First-principles data

Within r2SCAN+U, cubic O4 Ti1 V2 (space group Fd-3m) (gap: own, wavelength: 589, thickness: 500) is found to have a calculated absorption onset offset E$_{onset}$ − E$_{g}$ of 0.12 eV, a calculated Kane energy parameter of the lowest vertical band-to-band transition of 0.01 eV, a refractive index at 589 nm of 3.42 and an optical anisotropy Δn (589 nm) of 0.686.
monoclinic C2 Gd1 K1 O6 (space group C2/c) (gap: HSE06, wavelength: 589, thickness: 500) was studied in an independent-particle absorption spectrum (r2SCAN+rVV10, shifted to HSE06's gap), where its calculated absorption onset offset E$_{onset}$ − E$_{g}$ equals 0.08 eV, its refractive index at 589 nm equals 1.66 and its optical anisotropy Δn (589 nm) equals 0.129.
orthorhombic Mn1 Na1 O4 V1 (space group Pnma) (gap: HSE06, wavelength: 589, thickness: 500) was studied in an independent-particle absorption spectrum (r2SCAN+U, shifted to HSE06's gap), where its calculated absorption onset offset E$_{onset}$ − E$_{g}$ equals 0.03 eV, its refractive index at 589 nm equals 2.12 and its optical anisotropy Δn (589 nm) equals 0.067.
monoclinic Fe1 Ga1 La2 O6 (space group P2$_{1}$/c) (gap: HSE06, wavelength: 589, thickness: 500) was studied in an independent-particle absorption spectrum (r2SCAN+U, shifted to HSE06's gap), where its calculated absorption onset offset E$_{onset}$ − E$_{g}$ equals 0.47 eV, its refractive index at 589 nm equals 2.20 and its optical anisotropy Δn (589 nm) equals 0.032.